{"formula": "rock-salt SrO", "sg": "Fm-3m", "xc": "hybrid DFT (HSE06)", "remark": "doubtful: it includes the strain energy of another functional's geometry", "E_f [eV per atom]": -2.8, "expt.": "formation enthalpy = -592 kJ/mol (298 K)"}
{"formula": "tetragonal V-Mo-Al compound V₄MoAl", "sg": "P4/mmm", "xc": "LAK", "remark": "doubtful: it includes the strain energy of another functional's geometry", "E_f [eV per atom]": -0.1}
{"formula": "LiMg2NTe", "sg": "P4/mmm", "xc": "DFT (r2SCAN)", "E_f [eV per atom]": -0.9}
{"formula": "tetragonal cesium rubidium palladium hydride (Cs₃RbPd₂H₈)", "sg": "P-4", "xc": "MACE-MPA-0 (machine-learned potential)", "E_f [eV per atom]": -0.4}
{"formula": "Ru2Rh3Al5", "sg": "P4/mmm", "xc": "DFT (r2SCAN)", "E_f [eV per atom]": -1.0}
{"formula": "Mo4Pt3Cu", "sg": "Cmm2", "xc": "PET-OMat-S (machine-learned potential)", "E_f [eV per atom]": -0.2}
{"formula": "orthorhombic Cd₂SiO₄", "sg": "Pbam", "xc": "hybrid DFT (HSE06)", "E_f [eV per atom]": -1.7}
{"formula": "Hf2RhGa", "sg": "P4/mmm", "xc": "DFT-PBEsol", "E_f [eV per atom]": -0.6}
{"formula": "tetragonal scandium rhodium platinum boride (ScRh₂PtB)", "sg": "P4/mmm", "xc": "RPA@r²SCAN", "E_f [eV per atom]": -0.8}
{"formula": "Pd3PtSi8", "sg": "Pm-3m", "xc": "AM05", "E_f [eV per atom]": -0.4}
{"formula": "orthorhombic Ta-Al compound Ta₃Al₅", "sg": "Cmmm", "xc": "GAM", "E_f [eV per atom]": -0.2}
{"formula": "CuGeF6", "sg": "P-1", "xc": "SevenNet-0 (machine-learned potential)", "E_f [eV per atom]": -2.0}